Computed values

When a neutral W vacancy (next to 4 Nb and 4 W) in tetragonal Nb2W3 (space group I4/mmm) (tungsten-rich, 25 atoms/cell) is calculated with r²SCAN, the ΔEf is 3.7 eV.

When Cd3HgSeTe3 (space group Cm) is calculated with r²SCAN, the heat of formation is -0.5 eV per atom.